MgCdGaAl3O8 [R3m] / DFT-PBEsol / hole mass (harmonic mean over directions) 1.206 m_e
Ca2In2O5 [No. 46] / MACE-MPA-0 (machine-learned potential) (remark: without LO-TO splitting) / highest zone-center phonon frequency 612 cm⁻¹
ScAlO3 [No. 161] / DFT-r2SCAN / calculated band gap 5.31 eV
HfNiSi2 [No. 31], ε_biax = +0.5% in the (001) plane / LDA (VWN) / density of states within about 0.2 eV of the Fermi level 0.295 states/eV per atom